Simulation summary

FeIr4 (space group C2/m), Al substituting for Fe, 1-in-6 replacement by DFT-HSE06 -> density of states within about 0.4 eV of the Fermi energy 0.522 states/eV per atom, electron spin polarization in an energy window around E_F 1.20 %, net μ_spin per cell 4.068 μ_B, largest on-site spin moment 3.630 μ_B
Mg6LaCu2 (space group P4/mmm), Ca substituting for Mg (site 2 of 3), 1 in 24 by r2SCAN+SOC -> density of states within about 0.4 eV of the Fermi energy 0.521 states/eV per atom